First-principles data

We ran r2SCAN on Rb2LiInF6 (Fm-3m) and found that its unit-cell parameter a is 8.382 Å.